Calculations on the BiCa2F(110) surface (space group P2_1/c) (10.6 Å film) with r²SCAN+D3(BJ)-ATM yield an ionisation energy of 4.01 eV.

Calculations on a sheet of Sn2S3Se (space group C2/m) (1 layer) with DFT-r2SCAN yield an ionisation energy of 6.58 eV.

With r²SCAN+D4, we obtain for a sheet of SrCdAsI (space group R-3m) (1 layer) an ionisation energy of 5.74 eV.

With DFT-r2SCAN, we obtain for the (001) surface of Rb2CdF4 (space group I4/mmm) (13.8 Å film) an ionisation energy of 6.07 eV.

With DFT-HSE06, we obtain for the (010) surface of Ca2AlNbO6 (space group P21/c) (5.4 Å film) an ionisation energy of 6.01 eV.

Calculations on the BiF3(001) surface (space group Cmcm) (10.9 Å film) with DFT-r2SCAN yield an ionisation energy of 8.62 eV.

Calculations on the AlGa3InP5(010) surface (space group Cm) (3.9 Å film) with DFT (LDA) yield an ionisation energy of 5.84 eV.

Calculations on a (100) film of Tl2BeSiTe4 (about 8 Å thick (on the ordered crystal's own axes), with S for the outermost Te) with DFT-HSE06 yield an ionisation energy of 6.24 eV.

With DFT-PBEsol, we obtain for the (11-20) surface of ScTlGeBr6 (space group P312) (10.5 Å film) an ionisation energy of 6.32 eV.

With DFT (LDA), we obtain for a (100) film of Rb2Cs3I5 (about 8 Å thick ({211} on the underlying cubic axes)) an ionisation energy of 4.88 eV.

Calculations on the PtLi2F6(100) surface (space group P4_2/mnm) (9.3 Å film) with DFT-PBEsol yield an ionisation energy of 7.95 eV.

Calculations on the HgCs4P2(11-20) surface (space group R-3m) (12.2 Å film) with DFT-PBEsol yield an ionisation energy of 2.21 eV.

Calculations on a sheet of VSn2S2Se4 (space group Cm) (2 layers) with HSE06+D3(BJ) (remark: doubtful) yield an ionisation energy of 6.10 eV.

With PBEsol+D3, we obtain for the ZnHg3Te4(11-20) surface (space group R3m) (4.5 Å film) an ionisation energy of 5.17 eV.

Calculations on the (010) surface of Zn3STe2 (space group Imm2) (12.4 Å film) with HISS yield an ionisation energy of 6.01 eV.

With r²SCAN+rVV10, we obtain for the Mg3Se2Te(010) surface (space group Cc) (19.4 Å film) an ionisation energy of 6.33 eV.

Calculations on Pb_Sn in a sheet of Pt2SnSe6 (1 in 4) with vdW-DF-cx yield an ionisation energy of 5.95 eV.

Calculations on a sheet of Al2Mg2S2Se3 with HISS yield an ionisation energy of 5.62 eV.

Calculations on a sheet of Pt3Zr2Se10 (space group C2/m) (1 layer) with HSEsol+SOC yield an ionisation energy of 5.66 eV.

With GAM, we obtain for the (100) surface of Ba5SSe4 (space group Immm) (9.2 Å film) an ionisation energy of 3.87 eV.

Calculations on the HgRbBr3(001) surface (space group C2/m) (10.2 Å film) with rSCAN yield an ionisation energy of 6.75 eV.

Calculations on the FeOsBaO6(11-20) surface (space group P312) (7.6 Å film) with DFT-r2SCAN yield an ionisation energy of 5.39 eV.

With DFT-HSE06, we obtain for the MgLiCl2Br(010) surface (space group P2_1/m) (11.3 Å film) an ionisation energy of 7.93 eV.

Calculations on the LiCNS(010) surface (space group Pnma) (3.6 Å film) with vdW-DF3-opt2 yield an ionisation energy of 6.65 eV.